Relaxed structures from a DFT study of these cases:
- an inhibitor layer of FC6H4NH2 (bound by FC6H4NH2 + OH* → C6H5NF* + H2O) on amorphous HfO2 with 6.7 OH per nm²
- a full inhibitor layer of FC6H4NH2 (bound by FC6H4NH2 + OH* → C6H5NF* + H2O) on amorphous HfO2 with 6.7 OH per nm²

They can include metastable forms and reference structures, such as a clean host or a free molecule. Learned potentials proposed many of the starting structures, and made any amorphous part.

A slab (C18F3H26Hf28N3O60), relaxed in r2SCAN+rVV10 with the first 49 atoms held:
138
Lattice="11.0452 0 0 -0.3012 10.8186 0 0 0 32.5" pbc="T T F"
H 3.936 6.808 6
O 4.147 7.473 6.655
H 0.503 1.544 7.021
H 2.618 3.776 7.005
O 1.034 0.885 7.479
O 1.971 3.436 7.627
H 6.892 8.544 7.691
O 1.544 9.102 7.869
O 9.528 8.735 8.066
Hf 3.057 7.979 8.209
H 4.377 10.627 8.22
O 2.018 6.307 8.3
O 4.565 9.685 8.312
O 6.901 8.257 8.61
Hf -0.088 9.996 8.559
O 10.165 4.413 8.75
Hf 2.333 1.742 8.914
O 4.261 1.958 8.916
Hf 1.026 4.792 8.981
H 6.879 6.044 8.958
O 9.872 0.572 9.287
O 6.962 5.309 9.578
O 7.571 2.533 9.751
Hf 8.725 8.243 9.782
O 1.72 0.124 9.932
Hf 5.617 9.168 10.042
O 1.548 3.061 10.13
Hf 8.717 4.309 10.109
O 3.958 7.954 10.117
Hf 5.618 2.347 10.356
O 9.403 6.454 10.389
O 10.53 9.066 10.431
O 5.564 0.263 10.567
Hf 8.797 1.012 10.78
O 7.66 9.826 10.836
O 0.983 5.385 10.872
O 5.046 4.194 10.951
O 6.887 7.56 10.973
O 9.74 2.813 11.216
Hf 6.206 5.764 11.69
O 1.466 8.172 11.661
Hf 0.733 10.249 11.7
Hf -0.152 6.857 11.828
Hf 0.517 3.438 11.92
O 7.726 4.499 11.956
O 4.279 2.079 12.061
O 6.846 1.814 12.203
Hf 3.387 7.977 12.179
O 5.192 9.052 12.168
O 9.975 0.182 12.254
O 4.18 6.146 12.348
O 1 1.498 12.367
O 10.279 5.047 12.617
O 2.788 10.205 12.591
Hf 5.152 0.321 12.659
Hf 4.048 3.966 12.818
O 9.402 8.116 12.824
Hf 7.375 8.687 12.752
O 2.049 4.077 13.149
O 6.787 6.858 13.452
O 6.721 10.464 13.463
Hf 7.414 3.172 13.58
O 5.8 4.361 13.615
O 0.436 9.907 13.734
O 0.416 6.851 13.923
Hf 10.753 1.06 13.994
O -0.054 3.145 14.212
O 3.011 8.109 14.247
O 8.829 1.766 14.305
O 4.499 0.059 14.598
O 3.813 2.732 14.566
Hf 10.274 5.135 14.604
Hf 10.144 8.607 14.757
Hf 2.254 10.097 14.762
O 6.449 1.869 14.937
O 8.287 4.694 14.894
O 7.837 8.715 14.921
Hf 7.82 0.196 15.139
O 1.522 1.21 15.097
Hf 1.897 3.311 15.063
O 3.259 5.212 15.196
Hf 7.46 6.605 15.329
Hf 1.932 6.828 15.372
O 9.547 10.506 15.362
O 9.512 6.823 15.58
O 0.815 4.986 15.85
Hf 4.695 1.605 15.94
O 0.986 8.635 15.857
O 5.953 6.025 16.453
O 3.37 0.019 16.717
H 8.128 2.235 16.737
H 6.468 3.489 16.731
O 3.044 3.014 16.917
Hf 4.327 5.034 16.881
N 6.474 0.155 16.957
O 5.552 3.314 16.969
O 3.042 6.809 17.161
H 5.668 10.146 17.265
H 2.687 0.235 17.36
H 7.508 8.635 17.507
N 7.692 7.645 17.627
C 8.247 1.662 17.654
H 2.728 2.861 17.82
H 9.743 9.335 17.83
C 7.399 0.571 17.932
H 2.956 7.361 17.941
H 6.884 7.198 18.05
H 9.888 2.897 18.315
C 8.895 7.423 18.343
C 9.904 8.38 18.323
C 9.241 2.057 18.542
C 0.085 8.114 18.915
H 0.885 8.844 18.892
N 3.914 4.922 18.972
H 8.314 5.459 18.997
C 9.106 6.2 18.978
H 3.073 5.445 19.195
C 7.282 10.723 19.156
H 6.627 9.896 19.415
C 0.273 6.891 19.525
C 10.327 5.928 19.579
C 9.382 1.369 19.73
H 6.032 3.476 19.675
C 3.9 3.731 19.69
H 1.759 3.664 19.933
C 5.088 3.035 19.97
C 8.565 0.299 20.052
C 2.692 3.136 20.11
H 10.509 4.99 20.09
F 1.476 6.627 20.093
C 5.073 1.81 20.616
F 10.338 1.757 20.604
H 5.993 1.29 20.844
C 2.665 1.902 20.754
C 3.862 1.254 20.99
H 8.4 10.603 20.995
H 1.731 1.456 21.072
F 3.858 0.049 21.609
